## LiBaSr3Bi3O12 [R-3m]
mBJ results
electron effective mass: 0.46 m_e

## Sn$_{3}$Ge$_{2}$ [Cm], As$_{\mathrm{Ge}}$ defect (next to 3 Ge and 1 Sn), 1 of 12 replaced
DFT-r2SCAN results
a: 14.56 Å
b-axis lattice constant: 4.446 Å
lattice parameter c: 10.71 Å
average bond length at the dopant site (4 nearest neighbors): 2.617 Å
ΔV$_{atom}$/V$_{atom}$: 0.585 %

## germanium monophosphide [R$\bar{3}$m], two-dimensional structure, 2-layer-thick film
DFT-r2SCAN results
VBM depth below vacuum: 5.39 eV

## Nb$_{2}$MoGa$_{2}$ [P4/mbm], (100) slab, 6.7 Å thick film
DFT-PBEsol results
γ$_{surf}$: 2.64 J/m^2

## BaIr4Si4 [I4/m], (001) surface, 4.1 Å film
r²SCAN+SOC results
remark: doubtful
D(E) averaged from about 0.2 eV below to about 0.2 eV above E$_{F}$: 0.600 states/eV per atom

## Ti$_{6}$Ru$_{5}$Ir [Immm], (001) slab, 12.9 Å thick film
DFT-r2SCAN results
average nearest-neighbor distance: 2.595 Å
film thickness t from the outermost nuclear positions: 11.00 Å
shortest interatomic distance: 2.486 Å

## MgCr4S8 [R-3m], Fe substituting for Cr (site 2 of 2), 1 in 8
MACE-MPA-0 (machine-learned potential) results
substitution energy E$_{sub}$: 1.02 eV

## Ti$_{6}$AsPO [Cm]
DFT-HSE06 results
D(E) averaged from about 0.4 eV below to about 0.4 eV above E$_{F}$: 0.458 states/eV per atom